First-principles data

| Crystal | Symmetry | Functional | Remark | Result |
|---|---|---|---|---|
| SbPbS2 | P63/mmc, #194 | DFT (PBE) | doubtful | N(E) within ~0.2 eV of E_F 0.277 states/eV per atom |
| Ti3ZrN4Cl4 | Cmm2, #35 | HSE03 | - | calculated bandgap 1.6 eV |